Computed values

crystal; space group; system; theory; valence band maximum below the vacuum level [eV]
In2Ga2BAs5; R3m; (11-20) surface, 6.0 Å film; HSE06 hybrid DFT; 4.9
CoTeI; P2_1/m; isolated sheet, 1 layer; r2SCAN+rVV10; 5.2